Nb1 O8 Ta1 Y2 in #1 | r2SCAN (remark: doubtful: it includes the strain energy of another functional's geometry) | energy of mixing from YNbO4 and YTaO4 in the P21 structure 0.250 meV/atom